{"compound": "the gas-phase dissociative electron attachment e⁻ + RhClBr2 → RhClBr⁻ + Br", "method": "CCSD(T)//ωB97X-D3(BJ)", "remark": "not checked against measurements; a ground state's spin is unsure", "thermodynamic threshold (T = 0 K) [eV]": -1.71}
{"compound": "pristine W(110)", "system": "reaction Mo(NMe2)4 → Mo(NMe2)3* + NMe2* (Mo(NMe2)4 = tetrakis(dimethylamido)molybdenum) at a full inhibitor layer of acetic acid (bound by AcOH → C2H3O2* + ½ H2; 7.4 per nm²), less one molecule per cell,, 1.48 nm² surface unit cell, gas-phase pressure of 10 Pa", "method": "transition-state theory on r2SCAN+rVV10", "remark": "not checked against measurements; from a constrained structure, not a true saddle; the inhibitors move aside, over an unknown barrier; with estimated vibrations", "log₁₀ of the Arrhenius prefactor for the surface reaction starting from the adsorbed state, in s⁻¹, at 250 °C": 8.6, "log10(k/s⁻¹) from the adsorbed state at 250 °C": -31.0}
{"compound": "c-BAs", "system": "Sn_{As}, charge state -1, free-carrier scattering neglected, defect concentration 1 × 10²⁰ cm⁻³, T = 300 K, RTA", "method": "r2SCAN + T-matrix and Boltzmann transport", "remark": "this method missed its lab check on dopants that give free carriers", "phonon frequency at 50% cumulative lattice thermal conductivity [THz]": 3.7, "Λ_ph at 50% cumulative κ_ph [nm]": 210}
{"compound": "ScF3(100) (6-fold coordinated site)", "system": "reaction Sc(acac)* + F* + Sn(acac)2(g) → Sc(acac)2* + SnF(acac)(g) at a top Sc atom (originally bonded to 6 F), 1.62 nm² slab cell", "method": "ωB97M-V//r2SCAN+rVV10", "remark": "not checked against measurements; a state may be metastable; crowded by its periodic images", "ΔE_rxn for the ligand-uptake step [eV]": -0.16}
{"compound": "the gas-phase dissociation AsHCl2⁺ → AsCl2 + H⁺", "method": "ωB97M-V//ωB97X-D3(BJ)", "remark": "not checked against measurements", "D(0 K) [eV]": 6.17}
{"compound": "gas-phase ion-pair dissociation e⁻ + SnHCl2 → SnCl2⁺ + H⁻ + e⁻", "method": "r2SCAN-D4//ωB97X-D3(BJ)", "remark": "not checked against measurements", "thermodynamic threshold (T = 0 K) [eV]": 10.27}
{"compound": "TiI4 adsorbed on hydroxylated monoclinic HfO2(-111), with 2.3 terminal OH and 2.3 bridging OH per nm²", "system": "coverage 0.76 per nm², intact", "method": "rev-vdW-DF2//r2SCAN+rVV10", "remark": "not checked against measurements; a bond of the surface opens", "adsorption energy (negative if bound) [eV]": -2.02}
{"compound": "pristine Cu(111)", "system": "reaction HfCp(NMe2)3 → C11H22HfN3* + H* (by C-H scission; HfCp(NMe2)3 = (cyclopentadienyl)tris(dimethylamido)hafnium) at a full inhibitor layer of acetic acid (bound by AcOH → C2H3O2* + ½ H2; 6.7 per nm²), 1.48 nm² surface unit cell, gas-phase pressure of 10 Pa", "method": "transition-state theory on r2SCAN+rVV10", "remark": "not checked against measurements; the inhibitors move aside, over an unknown barrier; with estimated vibrations", "Arrhenius activation energy at 250 °C, relative to the adsorbed state [eV]": 2.11, "log₁₀ of the Arrhenius prefactor for the surface reaction starting from the adsorbed state, in s⁻¹, at 250 °C": 12.7, "log10(k/s⁻¹) from the adsorbed state at 250 °C": -7.6, "log10 of the reaction probability at 250 °C": -22.4}
{"compound": "free-standing (011) slab of antipolar orthorhombic (Pbca) ZrO2 with 12 cation layers", "system": "orientation given in the axes of a 10.1 × 5.3 × 5.1 Å cell, both faces clean", "method": "r2SCAN+rVV10", "remark": "not checked against measurements", "surface formation energy (mean of both faces) [J/m^2]": 1.95, "energy with respect to the bulk monoclinic (P21/c) phase [meV per cation]": 395.3, "energy of the parent bulk crystal relative to the bulk monoclinic (P21/c) phase [meV per cation]": 21.0, "absolute value of the vacuum-level discontinuity across the film [eV]": 0.01}
{"compound": "α-cristobalite SiO2 (101) with silanol number α_OH = 4.9 nm⁻² (single silanols)", "system": "C atom (in C2F4; bonded to 2 F and C, and to Si of the surface) of reacted C2F4 (turned into C2HF4O (with OH from the slab, on Si)), adsorption density 0.61 nm⁻²", "method": "r2SCAN ΔSCF on r2SCAN+rVV10 geometries", "remark": "its lab check passed, but had no case like this; other products may be lower", "C 1s binding energy (referenced to the vacuum level of the adsorbate-free surface, calibrated to one measured line) [eV]": 294.80}
{"compound": "*CH2CH2OH → *CHCH2OH + *H over Ru(0001)", "method": "rev-vdW-DF2", "remark": "this method missed its lab check", "transition-state energy relative to the adsorbed reactant [eV]": 0.35}
{"compound": "the gas-phase ion-pair formation e⁻ + ZnEt2(OMe2) → ZnEt(OMe2)⁺ + C2H5⁻ + e⁻", "method": "B2GP-PLYP-D3(BJ)//ωB97X-D3(BJ)", "remark": "not checked against measurements", "thermodynamic threshold (T = 0 K) [eV]": 8.24}
{"compound": "inverse spinel Zn2SnO4", "space_group": "P4_122", "system": "Cl_{O}, at the 8d position surrounded by 3 Zn and 1 Sn atoms at 2.04 Å on average, taking μ from the elemental phases", "method": "HSE06", "remark": "not checked against measurements", "E_form (E_F at midgap) [eV]": 1.02, "thermodynamically stable charge state at E_F = E_VBM + E_g/2 [e]": 1, "energy of formation for net charge +1 with the electron chemical potential at the VBM [eV]": -0.64}
{"compound": "clean molybdenum (110) surface", "system": "ordered monolayer of the phosphonic acid C4H11O3P (R-PO(OH)2 → RPO3* + H2, R = butyl), Γ = 3.58 molecules nm⁻², 1/cell", "method": "optB88-vdW on rev-vdW-DF2 geometries", "remark": "this kind of calculation missed its lab check; such changes were mostly too negative; noisy by about 0.05 eV", "work function difference (coated minus uncoated) [eV]": -1.83}
{"compound": "SiHOC(CF3)(CHC(CF3)(O)) adsorbed on Rh(211)", "method": "rev-vdW-DF2", "remark": "some starts fell apart, so it may be short-lived", "shortest O–Rh bond length between adsorbate and surface [angstrom]": 2.08, "shortest C–Rh bond length between adsorbate and surface [angstrom]": 2.10, "shortest Si–Rh bond length between adsorbate and surface [angstrom]": 2.33, "max. O-C bond length (adsorbate) [angstrom]": 1.38, "d_max(C-C) within the adsorbate [angstrom]": 1.55, "d_O–Si of the adsorbed species [angstrom]": 1.70}
{"compound": "N vacancy in the interfacial region of pseudomorphic Al0.25Ga0.75N on GaN(0001)", "system": "1.6 Å into the GaN from interface 1, the Ga face, (0001), of GaN against Al0.25Ga0.75N, at a site bonded to 4 Ga, Fermi level at the VBM of GaN, against N2 molecules", "method": "r²SCAN", "remark": "one site in one model; not checked against measurements", "formation energy (q = +3) [eV]": 2.04, "formation energy (q = +2) [eV]": 1.95, "formation energy (q = +1) [eV]": 1.83, "formation energy (q = 0) [eV]": 4.24, "formation energy (q = -1) [eV]": 6.81}
{"compound": "amorphous gallium-zinc oxide (1:5 Ga:Zn)", "system": "Zn atom (neighbours O at 1.96, 2.03 and 2.08 Å; H at 1.68 Å; nearest metal Zn at 2.81 Å; 1.68 Å from the defect) at an O vacancy holding two H (charge +2; as one H on metal and a hydroxyl; the missing O was bonded to 4 Zn; nearest metals Zn at 2.1 Å, Zn at 2.2 Å, Zn at 2.3 Å, Zn at 2.8 Å and Zn at 3.7 Å)", "method": "r2SCAN ΔSCF", "remark": "not checked against measurements; a learned potential made the glass; without the cell's charged background, about 0.2 eV higher per unit of positive charge", "Zn 2p XPS binding energy shift vs. the mean over Zn atoms in the defect-free film [eV]": 0.63}
{"compound": "dissociation of CHNH* into HCN* and H* on the Si-terminated HfSi(210) surface (lattice parameters b < c < a)", "method": "RPBE//rev-vdW-DF2", "remark": "not checked against measurements", "energy of reaction with all species adsorbed separately [eV]": 0.36}
{"compound": "isolated neutral Mn–Au atom pair", "system": "lowest-energy state found, zero impact parameter, as a function of c.m. collision energy", "method": "scalar-relativistic MP2", "remark": "not checked against measurements", "classical turning point at 1 eV [angstrom]": 1.902, "classical turning point at 3 eV [angstrom]": 1.808, "classical turning point at 10 eV [angstrom]": 1.622, "classical turning point at 30 eV [angstrom]": 1.383, "classical turning point at 100 eV [angstrom]": 1.100}
{"compound": "oxygen vacancy (V_O) in amorphous indium gallium zinc oxide with In:Ga:Zn = 1:1:2", "system": "S5 (162-atom structural model)", "method": "DD-PBE0 + transition-state theory with r2SCAN prefactors", "remark": "a learned potential made the glass; not checked against measurements", "log₁₀(D / cm² s⁻¹) at 100 °C for E_F = E_CBM, including trapping at q = 0": -33.4, "log₁₀(D / cm² s⁻¹) at 200 °C for E_F = E_CBM, including trapping at q = 0": -26.3, "log₁₀(D / cm² s⁻¹) at 300 °C for E_F = E_CBM, including trapping at q = 0": -21.6, "log₁₀(D / cm² s⁻¹) at 400 °C for E_F = E_CBM, including trapping at q = 0": -18.3}
{"compound": "surface step TaCl5* + AlH3* → AlH3Cl* + TaCl4* on the aluminum-terminated (110) face of Al3Ta", "method": "harmonic transition-state theory on optB88-vdW//rev-vdW-DF2", "remark": "the same calculation in rev-vdW-DF2 missed its lab check on barriers; the program warned about an electronic state", "log10 of the reverse reaction rate per site in s⁻¹ at unit coverages and 300 °C": 0.1}
{"compound": "amorphous InGaZnO_x (In/Ga/Zn molar ratio 1/3/2)", "system": "Ga atom (neighbours O at 1.85, 1.89, 1.97 and 2.20 Å; H at 1.71 Å; nearest metal Ga at 2.82 Å; 1.71 Å from the defect) at an O vacancy holding one H (charge +1; as H on metal; the missing O was bonded to 1 In, 1 Ga and 1 Zn; nearest metals Zn at 1.7 Å, Ga at 2.0 Å, In at 2.6 Å, Ga at 3.1 Å and Ga at 3.2 Å)", "method": "HSE06 on r2SCAN geometries", "remark": "such values missed their lab check; a learned potential made the glass", "C_Q (e²qQ/h) of ⁷¹Ga [MHz]": 20.4, "η (EFG)": 0.47}
{"compound": "CuAl2", "space_group": "I4/mcm", "system": "V_{Al}", "method": "RPBE + dilute-defect thermodynamics with r2SCAN vibrations", "remark": "the same calculation in r2SCAN missed its lab check on diffusion in compounds", "log10 of the equilibrium defect concentration per lattice site at 400 °C in the stoichiometric crystal": -8.0, "log₁₀ of the thermal-equilibrium defect concentration per lattice site at 400 °C for an 0.2 at.% Al excess": -8.4, "log₁₀ of the thermal-equilibrium defect concentration per lattice site at 400 °C for an 0.2 at.% Cu excess": -7.6}
{"compound": "HCOOH* → COOH* + H* on Ir(111) already carrying 11.6 × 10¹⁴ F adatoms/cm²", "system": "slab cell with a surface area of 1.03 nm²", "method": "harmonic transition-state theory on r2SCAN+rVV10//rev-vdW-DF2", "remark": "the same calculation in rev-vdW-DF2 missed its lab check on clean surfaces' barriers; any barrier to entering the layer is left out", "decadic logarithm of the reactive sticking coefficient at 300 °C in the absence of blocking by the layer": 0.0}